Formula	Space group	System	Theory	Total spin-up minus spin-down population of the C atoms [electrons]	Total spin-up minus spin-down population of the O atoms [electrons]	Total spin-up minus spin-down population of the Si atoms [electrons]
4H-SiC	P6₃mc	carbon-oxygen pair (Cᵢ–Oᵢ), 4H, q = -1, S = 1/2, approx. Cs point group	HSE06	0.81	0.00	0.18